| Crystal | Symmetry | Case | Functional | Bader charge of I (on the site nearest the fault plane) [e] | Distance from I to its nearest atom (on the site nearest the fault plane) [Å] | Bader charge of I (far from the fault) [e] | Distance from I to its nearest atom (far from the fault) [Å] |
|---|---|---|---|---|---|---|---|
| CdS | P63mc | I on S's site at the I2 stacking fault on (0001), charge +1 | r2SCAN | -0.46 | 2.967 | -0.47 | 2.968 |